DFT results

Formula & Space group & Case & Theory & Result \\
\hline
InAl3As4 & P-43m & W_Al center, atomically ordered alloy & r2SCAN & net atomic charge of W from Bader analysis, defect charge state +2 1.08 e; net atomic charge of W from Bader analysis, defect charge state +1 1.02 e; net atomic charge of W from Bader analysis, defect charge state 0 0.90 e \\
Ge4SeS3 & P-1 & W_Ge center, ordered alloy, Wyckoff position 2i, coordinated by 3 S at an average distance of 2.44 Å & r²SCAN+rVV10 & net atomic charge of W from Bader analysis, defect charge state +1 1.33 e; net atomic charge of W from Bader analysis, defect charge state 0 1.17 e; net atomic charge of W from Bader analysis, defect charge state -1 1.04 e; net atomic charge of W from Bader analysis, defect charge state -2 0.94 e \\